Crystal, Theory, Remark, "Shortest Ti-Si distance (adsorbate Ti, surface Si) [Å]", Minimum Ti(ads)-Ti(surf) bond distance [Å], "Shortest N-Si distance (adsorbate N, surface Si) [Å]", Maximum Ti-N bond length within the adsorbate [Å], Maximum C-N bond length within the adsorbate [Å], Maximum Ti-C bond length within the adsorbate [Å]
Ti(N(CH3)2)2Cp adsorbed on Si-terminated C49-TiSi2(021) (axes a < c < b), rev-vdW-DF2, "some starts fell apart, so it may be short-lived", 2.70, 2.98, 1.85, 2.46, 1.49, 2.40